DFT results

(0 0 1) rock-salt silicon carbide surface, 8.1 Å film by DFT-r2SCAN → work function 4.7 eV; vs experimental value: SiC (phase not stated): work function = 3.5 eV (effective Richardson value, thermionic emission)
(1 1 0) Mo2W5 surface [C2/m], 12.9 Å film by DFT-PBEsol → work function 4.6 eV
r-BN [R3m], sheet, 3 layers by DFT (LDA) → hole mass (harmonic mean over directions) 1.095 m_e
ilmenite-type manganese metagermanate [R-3], Ge-site B (B_Ge), 1 in 8 by DFT-PBEsol (remark: doubtful: the moment doesn't fit the electron count, so bands are partly filled on this k-mesh) → calculated widest gap near the Fermi level 1.048 eV, calculated gap between filled and empty levels 0.000 eV
(11-20) Al2NP surface [R3m], 7.0 Å film by vdW-DF → electron affinity 3.8 eV
(1 1 0) AgLiMg2 surface [Fm-3m], 9.4 Å film by DFT-PBEsol (remark: doubtful: it includes the strain energy of another functional's geometry) → surface energy 1.0 J/m2
CoCrFeSi [F-43m], neutral vacant Cr site (Va_Cr), 32-atom cell by DFT-PBE (remark: doubtful) → mean outward shift of the defect site's first shell of neighbours -0.095 Å, largest shift of a host atom 0.139 Å
CoNiSi4 [P4/mmm], Si-site Ge (Ge_Si), 12.5% Ge by DFT-PBEsol → density of states within about 0.4 eV of the Fermi level 0.208 states/eV per atom
(0 1 0) ordered W0.5Mo0.5Si2 surface [Cmmm], 7.9 Å film by AM05 → density of states within about 0.2 eV of the Fermi level 0.503 states/eV per atom
GeO6Si2 [C2], neutral antisite Ge on the Si sublattice (Ge_Si), 36-atom cell, from the pure elements by r2SCAN+rVV10 (remark: doubtful: it includes the strain energy of another functional's geometry) → formation energy 3.8 eV
CaHNaO4Si [P2_1], neutral vacant O site (Va_O) (site 1 of 4), 32-atom cell by DFT-PBEsol → mean outward shift of the defect site's first shell of neighbours -0.137 Å, largest shift of a host atom 0.266 Å
SnSSe [C2/m] by PBE+D3(BJ) → lattice constant a 13.45 Å, lattice constant b 3.757 Å, lattice constant c 6.489 Å, density 5.271 g/cm³, mean distance to the nearest neighbour 2.635 Å, β of the conventional cell 118.0 °